Computed values

Si-F bond scission by H₃PO₄ in the halogen-etched Si model cluster Si(SiH₃)₃-F in water, 3 further explicit waters, etchant at 1 mol/L, associative path; LC-ωPBE-D3(BJ)/SMD//B3LYP-D4 (remark: this method missed its lab check); Gibbs energy barrier at 25 °C (largest rise from the reactants or any minimum reached first) 57.4 kJ/mol; log10 of the Eyring rate per bond in s⁻¹ (25 °C, 1 mol/L of etchant) 2.7
the reaction COOH* → CO2* + H* on Ru(0001) precovered with 11.8 O per nm², 1.02 nm² cell; rev-vdW-DF2 (remark: not checked against measurements); reaction energy (each species adsorbed separately) -0.19 eV